DFT results

With DFT (LDA), we obtain for a sheet of Ge3S2Te3Se (on the lattice of Sn3S2Te3Se) (remark: doubtful) a work function φ of 5.6 eV. With DFT-PBEsol, we obtain for a two-dimensional crystal of ZrSnSe4 (+1% in-plane biaxial strain) a work function φ of 5.9 eV.